Simulation summary

ordered Mg0.5Hg0.5S(010) surface (space group Cm), 8.2 Å thin film by SCAN+rVV10 -> computed E_gap 2.10 eV